Simulation summary

a vacancy of S beside a vacancy of S in the same plane in free-standing monolayer MoSSe (Janus 2H) by rev-vdW-DF2 (remark: the same atoms are lower as another defect; such values missed their lab check) -> (+1/0) charge transition level above the VBM -0.14 eV, donor ionization energy (+1/0) 1.75 eV, (+1/0) transition level referenced to vacuum -6.00 eV, acceptor ionization energy (0/-1) 1.45 eV, (0/-1) charge transition level below the CBM 0.16 eV, (0/-1) transition level referenced to vacuum -4.41 eV
4H-SiC [P63mc], F on C's site, on the quasi-cubic site of C, net spin 1 μB at charge +2 and 0 μB at charge +1 by r2SCAN meta-GGA (remark: one charge is never the lowest (negative U); this method missed its lab check) -> (+2/+1) charge transition level above the VBM 0.68 eV, (+2/+1) charge transition level below the CBM 1.93 eV
baddeleyite (zirconium(IV) oxide), Na interstitial defect by HSE06 hybrid DFT (remark: a lower state may be missing; the host's gap may be too narrow; this method missed its lab check) -> (+1/0) charge transition level above the VBM 5.02 eV, donor ionization energy (+1/0) 0.25 eV
Hf on Mo's site in free-standing monolayer 2H-MoS2 by dielectric-dependent range-separated hybrid r2SCAN (remark: such values missed their lab check) -> (-1/-2) charge transition level above the VBM 2.13 eV, (-1/-2) charge transition level below the CBM 0.62 eV, (-1/-2) transition level referenced to vacuum -4.53 eV
added Ru atom in a-Zr2Al2O7, mean over cells' lowest sites by DD-PBE0 on r2SCAN geometries (remark: not checked against measurements; a learned potential made the glass) -> (+4/+3) charge transition level above the VBM 2.09 eV, (+3/+2) charge transition level above the VBM 2.91 eV, (+2/0) charge transition level above the VBM 3.79 eV, acceptor ionization energy (0/-1) 5.03 eV
diamond cubic Si [Fd-3m], Ni on Si's site, in its lowest form at each charge by r2SCAN meta-GGA (remark: the spin is unsure) -> (+1/0) charge transition level above the VBM 0.07 eV, pressure coefficient of the (+1/0) transition level relative to the valence band maximum -9 meV/GPa, pressure coefficient of EC − ε(+1/0) -8 meV/GPa; vs expt.: Si (Fd-3m): defect level above the valence band = 0.17 eV (single crystal, for Ni, donor, substitutional, DLTS)
anatase titanium(IV) oxide, Mn interstitial defect by DD-RSH-CAM (remark: a lower state may be missing; less sure for a partly filled d or f shell; this method missed its lab check) -> (+4/+3) charge transition level above the VBM 1.28 eV, (+4/+3) charge transition level below the CBM 3.38 eV, (+3/+1) charge transition level above the VBM 3.82 eV, (+3/+1) charge transition level below the CBM 0.84 eV
α-Al2O3 [R-3c], C on O's site by r2SCAN with HSE06 band edges (remark: an unsure finite-size correction; the host's gap may be too narrow) -> (+4/0) charge transition level above the VBM 2.75 eV, (+4/0) charge transition level below the CBM 5.36 eV
indium monophosphide, vacant P site, net spin 1 μB at charge 0 and 0 μB at charge -1 by r2SCAN meta-GGA (remark: one charge is never the lowest (negative U); this method missed its lab check) -> acceptor ionization energy (0/-1) 0.69 eV, (0/-1) charge transition level below the CBM 0.34 eV
Si2ON2 [Cmc21], interstitial Ti by HSE06 hybrid DFT (remark: a lower state may be missing; less sure for a partly filled d or f shell; the carriers may be the host's own; a charge may not be stable; the host's gap may be too narrow; this method missed its lab check) -> (-2/-3) charge transition level above the VBM 6.26 eV, (-2/-3) charge transition level below the CBM 0.33 eV
Aurivillius-phase SrBi2Ta2O9 [Cmc21], Zn on Ta's site by DD-RSH-CAM (remark: a charge may not be stable; the carriers may be the host's own) -> (+3/+2) charge transition level above the VBM 0.04 eV, (+3/+2) charge transition level below the CBM 4.43 eV
N-for-O substitution in amorphous Ga-Zn oxide with 1 Ga to every 5 Zn, at an O site originally bonded to Ga at 1.82 Å, Zn at 1.96 Å, Zn at 2.02 Å, Zn at 2.38 Å by HSE06 hybrid DFT (remark: a learned potential made the glass; not checked against measurements, and a related check on crystals missed; one site in one model) -> (+1/-1) charge transition level above the VBM 1.30 eV
Mo-substitutional Fe in freestanding ML 2H-MoTe2 by rev-vdW-DF2 (remark: its spin or shape changed in this method; such values missed their lab check) -> acceptor ionization energy (0/-1) 0.92 eV, (0/-1) charge transition level below the CBM 0.19 eV, (0/-1) transition level referenced to vacuum -4.16 eV
C adatom on free-standing monolayer 2H-WSe2 by HSE06 hybrid DFT (remark: the same atoms are lower as another defect; such values missed their lab check) -> (+2/+1) charge transition level above the VBM -0.10 eV, (+2/+1) charge transition level below the CBM 2.18 eV, (+2/+1) transition level referenced to vacuum -5.58 eV, (+1/0) charge transition level above the VBM 0.79 eV, donor ionization energy (+1/0) 1.28 eV, (+1/0) transition level referenced to vacuum -4.68 eV
N on O's site in amorphous In-Zn oxide (In:Zn = 1:5), mean over 5 sites with 4 Zn around the replaced O by HSE06 hybrid DFT (remark: a learned potential made the glass; not checked against measurements, and a related check on crystals missed) -> (+1/-1) charge transition level above the VBM 1.48 eV
ordered Hf0.5Zr0.5O2 [P-1, #2], Ta dopant on a Zr site, an ordered alloy by G₀W₀@r2SCAN + r2SCAN relaxation energies (remark: spin-orbit coupling matters here, and is left out; less sure for a partly filled d or f shell; the host's gap may be too narrow; not converged with the cell's size; not checked against measurements) -> (+1/0) charge transition level above the VBM 4.73 eV
single-atom Ti adsorbate on the S face of unsupported Janus 2H WSSe monolayer by dielectric-dependent range-separated hybrid r2SCAN (remark: such values missed their lab check) -> (+2/+1) charge transition level above the VBM 0.56 eV, (+2/+1) charge transition level below the CBM 2.21 eV, (+2/+1) transition level referenced to vacuum -5.56 eV, (+1/0) charge transition level above the VBM 1.27 eV, donor ionization energy (+1/0) 1.49 eV, (+1/0) transition level referenced to vacuum -4.84 eV
monoclinic hafnium(IV) oxide [P2_1/c, #14], Ta interstitial defect, net spin 1 μB at charge 0 and 0 μB at charge -1 by r2SCAN meta-GGA (remark: this method missed its lab check) -> acceptor ionization energy (0/-1) 4.22 eV, (0/-1) charge transition level below the CBM 0.36 eV
hafnium(IV) silicate [I4_1/amd, #141], P dopant on an O site by r2SCAN with HSE06 band edges (remark: an unsure finite-size correction; the host's gap may be too narrow; this method missed its lab check) -> (+5/+3) charge transition level above the VBM 2.74 eV, (+5/+3) charge transition level below the CBM 4.50 eV, (+3/+1) charge transition level above the VBM 2.79 eV, (+3/+1) charge transition level below the CBM 4.46 eV
indium gallium zinc oxide [P2/m, #10], Cr dopant on a Ga site, with its cations ordered, in its lowest form at each charge by DD-r2SCAN (remark: not checked against measurements) -> (+1/0) charge transition level above the VBM 2.27 eV, pressure coefficient of the (+1/0) transition level relative to the valence band maximum 1 meV/GPa, pressure coefficient of EC − ε(+1/0) 22 meV/GPa
rutile tin(IV) oxide [P4_2/mnm, #136], Ag interstitial defect by G₀W₀@r2SCAN + r2SCAN relaxation energies (remark: a lower state may be missing; less sure for a partly filled d or f shell; an unsure finite-size correction; the host's gap may be too narrow; not converged with the cell's size; not checked against measurements) -> (+3/+2) charge transition level above the VBM 0.42 eV
O_i defect in amorphous In-Ga-Zn oxide, cation ratio In:Ga:Zn = 2:1:1, at a site where it rests at charge 0 as a peroxide ion, with O bonded to Zn at 2.09 Å, Zn at 2.13 Å, In at 2.36 Å, and O bonded to Ga at 1.95 Å, Zn at 2.08 Å, In at 2.36 Å by r2SCAN meta-GGA (remark: a learned potential made the glass; not checked against measurements, and a related check on crystals missed; one site in one model; includes a lasting rearrangement of the glass) -> (0/-2) charge transition level above the VBM 0.54 eV
zincblende boron monophosphide, F interstitial defect by G₀W₀@r2SCAN + r2SCAN relaxation energies (remark: a lower state may be missing; not converged with the cell's size; not checked against measurements) -> (+1/0) charge transition level above the VBM 1.28 eV
hexagonal lanthanum sesquioxide [P-3m1, #164], Pd interstitial defect by G₀W₀@r2SCAN + r2SCAN relaxation energies (remark: a lower state may be missing; less sure for a partly filled d or f shell; r2SCAN misplaces the host's 4f levels; an unsure finite-size correction; a charge may not be stable; the host's gap may be too narrow; not converged with the cell's size; not checked against measurements) -> (+4/+3) charge transition level above the VBM 1.07 eV